HSE06 on r2SCAN geometries run on amorphous ternary oxide containing gallium and zinc in a mole ratio of 1 to 1, Ga atom (bonded to 5 O; 3.33 Å from the defect) at an O vacancy with one H 2.5 Å away (charge -1; as H on metal; the missing O was bonded to 1 Ga and 2 Zn; the metals nearest to the vacant site are Ga at 1.6 Å, Zn at 1.7 Å, Zn at 2.2 Å, Ga at 2.9 Å and Ga at 3.3 Å) (remark: such values missed their lab check; a learned potential made the glass; metals trap two of the electrons) finished: C_Q (e²qQ/h) of ⁷¹Ga = -14.3 MHz
r2SCAN ΔSCF on r2SCAN+rVV10 geometries run on AlN (0001) face with adsorbed fluorine (F/top-layer Al atomic ratio = 0.75), Cl atom (bonded to Zr; one of 2 alike) of intact adsorbed ZrCl4, surface coverage 1.00 nm⁻² (remark: its lab check passed, but had no case like this; the slab has an unscreened polarization field; the slab's own field lowers the top's lines by roughly 0.55 eV against the substrate's; a bond of the surface opens) finished: Cl 2p3/2 binding energy (referenced to the vacuum level of the adsorbate-free surface, calibrated to one measured line) = 204.87 eV
RPBE run on B diffusion along the Σ11 (113)[1-10] symmetric tilt grain boundary in bcc W (remark: the same calculation in r2SCAN missed its lab check) finished: energy of the segregated solute minus that at its most stable site in bulk W = -4.12 eV
r2SCAN molecular dynamics run on clean (100) surface of NiO, recoil ejection of Ni from the surface, Ni atom 0.01 Å below the topmost atom, with 5 Ni-O bonds to the surface, recoil along the outward surface normal, 1.38 nm² cell, 0 K (remark: not checked against measurements) finished: threshold recoil energy Eth = 8.56 eV, threshold recoil energy / frozen-atom removal energy = 1.06
LC-ωPBE-D3(BJ)/SMD//B3LYP-D4 run on scission of the B–O bond in the borosilicate glass model cluster B(OH)₂-OSi(OH)₃ by aqueous HF₂⁻, with 2 extra explicit water molecules and 1 M etchant, via an associative route (remark: this method missed its lab check; the change with temperature is unreliable) finished: log₁₀(k_TST/s⁻¹) per bond (80 °C, [etchant] = 1 M) = 3.8
r2SCAN ΔSCF on r2SCAN+rVV10 geometries run on Rh(111) (clean surface), surface Rh atom (bonded to 9 Rh, and to Cl of the adsorbate; level with the adsorbate-free surface's top heavy atom; one of 4 alike) beside the adsorbed product of the step WCl5 → WCl4* + Cl*, surface coverage 1.01 nm⁻² (remark: its lab check passed, but had no case like this; the product may have lower forms) finished: Rh 3d5/2 BE (vs. EF, one-point calibration to experiment) = 306.89 eV, Rh 3d5/2 binding energy shift relative to the substrate peak = -0.33 eV, initial-state Rh 3d5/2 chemical shift referenced to the substrate signal = -0.40 eV, core-hole screening contribution to the Rh 3d5/2 BE shift relative to the substrate signal = 0.07 eV
r2SCAN+rVV10 run on anatase TiO₂(101) fluorinated to 10.3 F per nm², reaction TiI* + F* + HI(g) → TiI2* + HF(g) at a top Ti atom (originally bonded to 4 O and 2 F), surface unit cell of 1.16 nm² (remark: not checked against measurements; a state may be metastable) finished: reaction energy of the ligand's uptake = 0.68 eV
LAK on r2SCAN geometries run on amorphous InGaZnO4, In atom (bonded to 6 O; 3.78 Å from the defect) at an O vacancy holding one H (charge -1; as H on metal; the missing O was bonded to 2 Ga and 1 Zn; nearest metals Ga at 1.5 Å, Ga at 1.5 Å, Zn at 2.0 Å, Zn at 3.8 Å and In at 3.8 Å) (remark: such values missed their lab check, which had only other elements; a learned potential made the glass; metals trap two of the electrons, and in HSE06 such forms are almost never as stable as charge +1; the sign means little, as η is near 1) finished: C_Q (e²qQ/h) of ¹¹⁵In = -231 MHz
r2SCAN+rVV10 run on rutile TiO2 with 1 Be for Ti and 2 Sb for Ti in 16 formula units, lowest arrangement found, stress-free, space group P1 (remark: not checked against measurements; the rutile cell is partly reconstructed; the rutile cell can't hold a distortion that may lower it) finished: Sb effective coordination number = 5.9, maximum antimony offset with respect to its site in the ideal structure = 0.13 Å, ⟨Be–X⟩ bond length = 1.636 Å, min. Be bond length = 1.596 Å, Be effective coordination number = 3.8, maximum beryllium offset with respect to its site in the ideal structure = 1.53 Å
RPBE run on Bi diffusion along the symmetrical [11̄0] tilt boundary (Σ = 3, (111) boundary plane) in face-centred cubic Cu (remark: the same calculation in r2SCAN missed its lab check) finished: energy of the segregated solute minus that at its most stable site in bulk Cu = 0.03 eV
ωB97X-D3(BJ) run on product complex of the gas-phase protolysis Rh(CH2CHCHCH2)Cp + HI → Rh(CH2CHCHCH2)I + CpH, singlet spin state finished: d(H–C) for the bond formed by the reaction = 1.10 Å, Mayer bond order for the hydrogen–carbon bond established in the course of the reaction = 0.95
r2SCAN+rVV10 run on α-cristobalite SiO2(101) with 4.9 single silanols per nm², band of the antisymmetric Si-O stretch of O bonded to two Si (one mode per cell) at the reacting site after the step O-H* + SiMe3(NEt2) → O-SiMe2(NEt2)* + CH4, 1.6 nm² cell (remark: such values missed their lab check in r2SCAN+rVV10; the product may have lower forms) finished: ν̃_harm = 1111 1/cm, ν̃_harm with H replaced by ²H = 1111 1/cm